Within r²SCAN+rVV10, the added Ga atom (originally bonded to 6 F) carrying 3 acac (the surface has 3 F fewer) on GaF3(01-12) carrying one additional GaF3 formula unit (2.01 nm² surface cell) (remark: a state may be metastable; crowded by its periodic images) is found to have a Bader charge of the Ga atom of 2.06 e, a summed ligand Bader charge of -1.73 e, an outward displacement of the Ga atom of 0.76 Å, a shortest Ga–surface bond length of 1.85 Å and a CN of Ga to the surface (remaining bonds, excluding ligands) of 1.
Within r²SCAN+rVV10, a top Ga atom (originally bonded to 3 F and 2 O) carrying 2 tfac (the surface has 2 F fewer; tfac = trifluoroacetylacetonate) on fluorinated β-Ga2O3(010) with 11.6 F/nm² (1.37 nm² surface cell) (remark: a state may be metastable; the surface is metastable, as it has a lower form) is found to have a Bader charge of the Ga atom of 2.10 e, a summed ligand Bader charge of -1.25 e, an outward displacement of the Ga atom of 0.13 Å, a shortest Ga–surface bond length of 1.87 Å and a CN of Ga to the surface (remaining bonds, excluding ligands) of 3.